First-principles data

trigonal Ge2As2S5 (space group P-3m1) was studied in LDA (remark: without LO-TO splitting), where its highest phonon wavenumber at q = 0 (without LO–TO splitting) equals 317 cm⁻¹.
Within rVV10, orthorhombic ZnBiI (space group Cmcm) (-0.8% uniaxial strain parallel to [001]) (remark: without LO-TO splitting) is found to have a highest phonon wavenumber at q = 0 (without LO–TO splitting) of 175 cm⁻¹.
rhombohedral AuAgCl6 (space group R-3) was studied in HSE06 (remark: without LO-TO splitting), where its highest phonon wavenumber at q = 0 (without LO–TO splitting) equals 328 cm⁻¹.
PtFe2Ni (space group R-3m) was studied in MACE-MPA-0 (machine-learned potential) (remark: without LO-TO splitting), where its highest phonon wavenumber at q = 0 (without LO–TO splitting) equals 242 cm⁻¹.
tetragonal LaIr2B2C (space group I4/mmm) was studied in MACE-MPA-0 (machine-learned potential) (remark: without LO-TO splitting), where its highest phonon wavenumber at q = 0 (without LO–TO splitting) equals 1160 cm⁻¹.
Within HISS, Ti4RuPd (space group P4/mmm) (-2% biaxial strain in the (001) plane) (remark: without LO-TO splitting) is found to have a highest phonon wavenumber at q = 0 (without LO–TO splitting) of 360 cm⁻¹.
Within SevenNet-0 (machine-learned potential), trigonal TlGa3Al2As6 (space group P3m1) (remark: without LO-TO splitting) is found to have a highest phonon wavenumber at q = 0 (without LO–TO splitting) of 313 cm⁻¹.
Within HISS, rhombohedral Ti2ZnAl3 (space group R-3m) (remark: doubtful: a missing or small moment may come from starting with too little spin, or none; without LO-TO splitting) is found to have a highest phonon wavenumber at q = 0 (without LO–TO splitting) of 553 cm⁻¹.